DD-PBE0 on HSE06 geometries predicts that the (Mg(Si) + Si(C)) complex in 4H-silicon carbide (4H polytype, charge -1, spin 1/2, on the quasi-cubic site of C and the quasi-cubic site of Si, about C3v symmetry, nucleus: C with 4 Si at 1.92 to 1.95 Å and 1 Mg at 2.41 Å, 4.82 Å from the atom with the most spin) has a ¹³C isotropic hyperfine parameter a_iso of 22.7 MHz, a dipolar ¹³C hyperfine coupling constant T (A∥ = a_iso + 2T) of 0.31 MHz and a spin density integrated over the atom's Voronoi cell of 0.005 electrons. r2SCAN on HSE06 geometries gives the (Be(C) + Va(C)) complex in carbon in Fd-3m (charge -2, spin 1, about C3v symmetry, nucleus: C with 4 C at 1.52 to 1.56 Å, 1.52 Å from the atom with the most spin, mean of 3 alike) (remark: in a test radical the isotropic part was over 25% off the all-electron value) a ¹³C isotropic hyperfine parameter a_iso of -9.13 MHz and a dipolar ¹³C hyperfine coupling constant T (A∥ = a_iso + 2T) of 0.56 MHz.